{"formula": "Sr2OTe (110)", "sg": "Cmcm", "case": "12.2 Å film", "xc": "HISS+SOC", "VBM depth below vacuum [eV]": 4.9}
{"formula": "VWAsP", "sg": "Pmn21", "xc": "PBEsol+DMFT", "highest long-lived on-site d-electron moment in the paramagnetic (PM) phase [Bohr magnetons]": 0.281, "maximum short-time (τ = 0) d-shell moment [Bohr magnetons]": 1.886, "ratio of the quasiparticle effective mass to the band mass": 1.209}
{"formula": "Sr2Pd6Ga", "sg": "C2/m", "xc": "DFT (r2SCAN)", "V/N [Å^3/atom]": 19}
{"formula": "MgZr2In", "sg": "P4/mmm", "case": "Zn substituting for In, 1 in 8", "xc": "GAM", "remark": "doubtful: it includes the strain energy of another functional's geometry", "substitutional energy [eV]": 0.5}
{"formula": "Sc6P3As2Sb", "sg": "P-1", "case": "Mg substituting for Sc (next to 2 As, 3 P and 1 Sb), 1 in 18", "xc": "r2SCAN+SOC", "density of states within about 0.4 eV of the Fermi energy [states/eV per atom]": 0.166}
{"formula": "TiNbSi (10-10)", "sg": "P-62m", "case": "5.9 Å film", "xc": "DFT (r2SCAN)", "mean nearest-neighbour distance [angstrom]": 2.562, "film thickness (nucleus to nucleus) [angstrom]": 4.342, "shortest interatomic distance [angstrom]": 2.482}
{"formula": "WRh3", "sg": "Pm-3m", "case": "(111) surface, 11.0 Å film", "xc": "DFT (r2SCAN)", "workfunction [eV]": 5.2}
{"formula": "Zr2BN", "sg": "Cmcm", "case": "(100) surface, 8.3 Å film", "xc": "DFT (PBEsol)", "workfunction [eV]": 3.6}
{"formula": "gallium selenide (GaSe)", "case": "S substituting for Se (site 1 of 3) in a sheet, 1 in 18", "xc": "hybrid DFT (HSE06)", "calculated largest gap near EF [eV]": 2.778, "calculated HOMO-LUMO gap [eV]": 2.778}
{"formula": "Cu2AlBSe4 (100)", "sg": "I-4", "case": "8.1 Å film", "xc": "hybrid DFT (HSE06)", "remark": "doubtful: the cells may differ in a second way, such as a distortion that only some of them made, so their differences needn't come from the stated change", "surface energy [J/m²]": 0.8}
{"formula": "ZnAs2", "sg": "P43212", "case": "(001) surface, 19.3 Å film", "xc": "HSEsol", "remark": "doubtful: it includes the strain energy of another functional's geometry", "surface energy [J/m²]": 0.4}
{"formula": "ordered HfTa0.25Nb0.75N2", "sg": "Pm", "case": "W substituting for Hf (site 3 of 4), 1 in 8", "xc": "PBEsol+DMFT", "highest long-lived on-site d-electron moment in the paramagnetic (PM) phase [Bohr magnetons]": 0.080, "maximum short-time (τ = 0) d-shell moment [Bohr magnetons]": 1.580}
{"formula": "Sb2STe2", "sg": "R-3m", "xc": "rVV10", "bulk modulus [GPa]": 36}
{"formula": "L12 Ni3Fe", "case": "Hf substituting for Ni, 1 in 24", "xc": "DFT (PBEsol)", "remark": "doubtful", "total spin moment ms of the cell [Bohr magnetons]": 35.59}
{"formula": "AgAlSiTe3Se", "sg": "P1", "xc": "MACE-MPA-0 (machine-learned potential)", "G_Hill [GPa]": 15.39, "Hill-averaged Young's modulus [GPa]": 39.30, "maximum zone-centre vibrational frequency of the computational cell [cm⁻¹]": 351.7, "enthalpy of mixing ΔH_mix from the I-4 end members AgAlSiTe4 and AgAlSiSe4 [meV atom⁻¹]": 6.701, "Poisson's ratio νH in the Hill approximation": 0.277, "polycrystalline P-wave velocity [km s⁻¹]": 3.193}
{"formula": "Ge2STe", "sg": "P21/m", "case": "(010) surface, 10.0 Å film", "xc": "hybrid DFT (HSE06)", "conduction band minimum below the vacuum level [eV]": 3.9}
{"formula": "ordered MgTe0.25Se0.75", "sg": "Pm-3m", "xc": "DFT-LDA", "median energy of optical excitations [eV]": 4.967}
{"formula": "Sr2Pd5Au5", "sg": "Pmmm", "case": "In substituting for Au (12-fold site), 1 in 10", "xc": "DFT (r2SCAN)", "substitutional energy [eV]": -0.5}
{"formula": "Y2ScGa2", "sg": "P4/mbm", "case": "Gd substituting for Y, 1 in 12", "xc": "HSEsol", "density of states within about 0.4 eV of the Fermi energy [states/eV per atom]": 0.671, "spin polarization near EF [%]": -2.21, "total spin moment ms of the cell [Bohr magnetons]": 7.214, "maximum local spin moment [Bohr magnetons]": 7.198}
{"formula": "Ir7NiSn4", "sg": "C2/m", "xc": "N12", "density of states within about 0.4 eV of the Fermi energy [states/eV per atom]": 0.653}
{"formula": "CaCuIn (10-10)", "sg": "P-62m", "case": "19.1 Å film", "xc": "DFT (PBEsol)", "surface energy [J/m²]": 1.0}
{"formula": "ordered Mg0.5Cd0.5SiP2", "sg": "I-4", "case": "Ge substituting for Si (site 1 of 2), 1 in 8", "xc": "DFT (PBEsol)", "substitutional energy [eV]": 0.5}
{"formula": "BaNi4O8", "sg": "R-3m", "case": "Mg substituting for Ni (site 2 of 2), 1 in 8", "xc": "GAM", "density of states within about 0.4 eV of the Fermi energy [states/eV per atom]": 0.447, "spin polarization near EF [%]": 25.42, "total spin moment ms of the cell [Bohr magnetons]": 1.9}
{"formula": "Mg2Rh5ZnB2", "sg": "P4/mbm", "case": "Ag substituting for Mg, 1 in 8", "xc": "DFT (PBEsol)", "density of states within about 0.4 eV of the Fermi energy [states/eV per atom]": 0.372}
{"formula": "Ga5N2P2As", "sg": "Imm2", "case": "S substituting for N (site 2 of 2), 1 in 10", "xc": "hybrid DFT (HSE06)", "calculated largest gap near EF [eV]": 1.182, "calculated HOMO-LUMO gap [eV]": 0.000}
{"formula": "PtSi2 (001)", "sg": "Pnnm", "case": "12.5 Å film", "xc": "DFT (PBEsol)", "surface energy [J/m²]": 1.5}
{"formula": "V4WRu (100)", "sg": "Cmmm", "case": "6.3 Å film", "xc": "hybrid DFT (HSE06)", "remark": "doubtful: it includes the strain energy of another functional's geometry", "surface energy [J/m²]": 3.4}
{"formula": "BeSiP2", "sg": "Pmn21", "xc": "rSCAN", "formation enthalpy [eV/atom]": -0.4}
{"formula": "Rh2NiIn3 (10-10)", "sg": "P-3m1", "case": "11.6 Å film", "xc": "WC", "calculated bandgap energy [eV]": 0.0}
{"formula": "Zr3Pt2PdZn3 (10-10)", "sg": "P-62m", "case": "18.6 Å film", "xc": "DFT (r2SCAN)", "calculated bandgap energy [eV]": 0.0}
{"formula": "ordered Mg0.5Cd0.5S0.75Se0.25 (010)", "sg": "Cm", "case": "8.2 Å film", "xc": "DFT (PBEsol)", "conduction band minimum below the vacuum level [eV]": 3.9}
{"formula": "Pd5AuCu4", "sg": "Amm2", "xc": "DFT (r2SCAN)", "ρ_calc [g/cm3]": 11.81, "mean nearest-neighbour distance [angstrom]": 2.605, "a-axis lattice constant [angstrom]": 3.966, "lattice constant b [angstrom]": 3.968, "c lattice constant [angstrom]": 17.57, "Au–neighbour distance averaged over the 12 closest atoms [angstrom]": 2.754}